Computed values

AgGaTe2 (P-4m2) | HSE | calculated bandgap energy: 0.51 eV; vs observed: AgGaTe2 (chalcopyrite, I-42d): band gap 1.32 eV (300 K)
NaCrTiS4 (No. 6) | HSE | calculated bandgap energy: 1.12 eV